Calculated properties

rhombohedral InScN2 [R-3m, no. 166], +3% uniaxial deformation along [1-100]
functional: DFT (r2SCAN)
calculated lowest direct bandgap: 2.579 eV